r²SCAN, from the Fermi surface predicts that cubic nickel diphosphide has a mean plasma frequency of 0.78 eV.